| Formula | Space group | System | Functional | Remark | Result |
|---|---|---|---|---|---|
| BeCu2GeTe2Se2 | C2 | - | PET-OMat-S (machine-learned potential) | - | transverse sound velocity vt of the polycrystalline aggregate 2.244 km s⁻¹; Debye temperature from elastic wave velocities 260.3 K |
| orthorhombic BaSn2F6 | Immm | - | DD-r2SCANH | - | computed band gap Eg 5.98 eV |
| tetragonal AcZn2PN4 | I-42m | - | r2SCAN | without LO-TO splitting | highest Γ-point phonon frequency 854 cm-1 |
| cubic LiAg2AlF6 | Fm-3m | - | PET-MAD-S 1.6 (machine-learned potential) | - | compression modulus 79 GPa |
| CuGaSeTe | I212121 | +2.4% biaxial strain in the (100) plane, other dimensions held | r2SCAN | - | strain energy 11.17 meV per atom; average in-plane normal stress (+ tensile, − compressive) 2.867 GPa |
| Ba3CaS4 | Cmmm | - | PBEsol | - | Voigt–Reuss–Hill shear modulus 27.80 GPa; VRH-averaged elastic modulus E 70.13 GPa; frequency of the highest optical mode at Γ in the computed cell 249.7 cm-1; Poisson's ratio (Hill) 0.261; longitudinal sound speed in the polycrystalline material 4.584 km s⁻¹; transverse sound velocity vt of the polycrystalline aggregate 2.606 km s⁻¹ |
| MgFeO2 | P4/mmm | - | MACE-MPA-0 (machine-learned potential) | - | atomic volume 10.6 Å^3/atom |
| tetragonal Al5P2As2Sb | I-4m2 | - | PBEsol | - | Voigt–Reuss–Hill shear modulus 38.83 GPa; VRH-averaged elastic modulus E 98.93 GPa; C11 133.5 GPa; C12 31.05 GPa; C13 55.16 GPa |
| tetragonal LiYSe2 | P4/mmm | - | HSE06 | - | atomic volume 22.8 Å^3/atom |
| rhombohedral BaRhZn2 | R3m | lattice fixed to that of BaRhCu2 | HSE12s+SOC | - | computed band gap Eg 0.00 eV |
| Mg5HgS2Se2Te2 | P1 | - | vdW-DF3-opt1 | - | computed band gap Eg 1.28 eV |
| hexagonal Mg3PdAl3Ge2 | P-62m | - | PBEsol | - | C33 128.1 GPa; C44 41.64 GPa; Poisson's ratio (Hill) 0.277; longitudinal sound speed in the polycrystalline material 5.670 km s⁻¹; transverse sound velocity vt of the polycrystalline aggregate 3.147 km s⁻¹; Debye temperature from elastic wave velocities 402.2 K |
| rhombohedral MnFe2Co | R-3m | - | MEAM (force field) | - | C44 43.52 GPa; Poisson's ratio (Hill) 0.362; longitudinal sound speed in the polycrystalline material 5.575 km s⁻¹; transverse sound velocity vt of the polycrystalline aggregate 2.591 km s⁻¹; Debye temperature from elastic wave velocities 382.1 K |
| trigonal BaP2O6 | P-31m | - | SCAN+rVV10 | - | formation energy from the elements -2.62 eV atom⁻¹ |
| rhombohedral TlSnCl3 | R-3 | - | rVV10 | - | electron effective mass 1.00 m_0 |
| Y3Co2Ga | P4/mmm | on the lattice of Sc3Co2Ga | PBEsol+DMFT | - | long-time d-shell moment in the paramagnet (maximum over sites) 0.260 μ_B; largest instantaneous d-electron local moment 1.411 μ_B; quasiparticle mass renormalization 1.365 |
| cubic FrCsAgGaCl6 | F-43m | - | PET-MAD-S 1.6 (machine-learned potential) | without LO-TO splitting | highest Γ-point phonon frequency 272 cm-1 |
| Rb2P3N3 | Fmmm | - | r2SCAN | - | computed band gap Eg 0.62 eV |
| MgAgSn2 | P4/mmm | - | PBEsol | - | lowest optical phonon frequency at Γ (imaginary shown as negative) 26.34 cm-1 |
| tetragonal CaIr2SiGe | I4mm | biaxial ε∥ = +2%, (100) plane | HSE06 | without LO-TO splitting | highest Γ-point phonon frequency 389 cm-1 |
| cubic HfZrMn4 | F-43m | +1% [110] uniaxial strain | PBEsol | - | net magnetic moment μ 0.45 Bohr magnetons per atom |
| rhombohedral CsClI6 | R-3m | - | LDA | - | Voigt–Reuss–Hill shear modulus 6.49 GPa; VRH-averaged elastic modulus E 17.05 GPa; Poisson's ratio (Hill) 0.314; longitudinal sound speed in the polycrystalline material 2.269 km s⁻¹; transverse sound velocity vt of the polycrystalline aggregate 1.181 km s⁻¹ |
| PoCl | C2/m | - | HSE06+D3(BJ) | - | computed band gap Eg 1.03 eV |
| RbNaLiH3 | Imm2 | - | PBEsol+D3(BJ) | doubtful: it includes the strain energy of another functional's geometry | enthalpy of mixing ΔH_mix from the Immm end members RbNa2H3 and RbLi2H3 16.74 meV per atom |